Compound; Space group; Theory; Remark; E_f [eV per atom]
orthorhombic RbSnH; Ama2, orthorhombic; hybrid DFT (HSE06); -; -0.18
In3BSbAs3; Amm2; DFT (r2SCAN); -; -0.09
rhombohedral Lu₂ZnTiO₆; R-3, rhombohedral; hybrid DFT (HSE06); -; -3.03
monoclinic Zn₃PI₃; Pm, monoclinic; WC; -; -0.49
tetragonal Ga₄SnAs₂Se; I-42m, tetragonal; DFT (r2SCAN); -; -0.35
tetragonal Ba₂Zn₂OSe₂F₂; I4/mmm, tetragonal; DFT (r2SCAN); -; -2.38
trigonal Ba₂NiPt₂; P-3m1, trigonal; DFT (PBEsol); -; -0.41
orthorhombic SrYAl₂Ga₂; Imm2, orthorhombic; hybrid DFT (HSE06); -; -0.45
tetragonal NaZnAs; P4/nmm, tetragonal; hybrid DFT (HSE06); -; -0.52
trigonal ordered Mg₀.₂₅Zn₀.₇₅S; P3m1, trigonal; DFT (r2SCAN); -; -1.15
cubic Cs₂NaGaCl₆; Fm-3m, cubic; rVV10; -; -1.84
HgHfCl6; R-3; DFT (PBEsol); -; -1.39
monoclinic Mg₄NbS₄O; Cm, monoclinic; DFT (PBEsol); -; -1.35
monoclinic GaAl₃As₂PSb; Cm, monoclinic; hybrid DFT (HSE06); -; -0.49
Ti3TaSi2; Cmmm; DFT (r2SCAN); -; -0.54
NaScAg2Cl6; R3; PET-OMAD-S (machine-learned potential); -; -1.40
monoclinic Ga₃AlN₃Sb; Cm, monoclinic; DFT (r2SCAN); -; -0.26
hexagonal CrSn₂; P6₂22, hexagonal; DFT (r2SCAN); not the ground state; 0.30
orthorhombic LaPdMgGa₂; F222, orthorhombic; DFT (r2SCAN); -; -0.66
TiPdB; P-3m1; DFT-LDA; doubtful: it includes the strain energy of another functional's geometry; -0.76
tetragonal LiCu₂P₂; I4/mmm, tetragonal; DFT (r2SCAN); -; -0.39
K2Na2ZrS3Se; Cm; MACE-MPA-0 (machine-learned potential); -; -1.30
Au3In; P4/mmm; DFT (r2SCAN); -; -0.12
Mg3BN3; P63/m; hybrid DFT (HSE06); doubtful: it includes the strain energy of another functional's geometry; -0.93